Calculations on Hf2BeGeTe (P-6m2, #187) (element: Ge) with r2SCAN+rVV10, harmonic yield an RMS displacement of Ge along one axis at 298 K (r2SCAN+rVV10) of 0.061 Å.